Calculated properties

compound; space group; case; theory; DOS within ~0.2 eV of E_F [states/eV per atom]
triclinic GaPd₈Te₂; #2; (100) face, 8.1 Å slab; rev-vdW-DF2; 0.582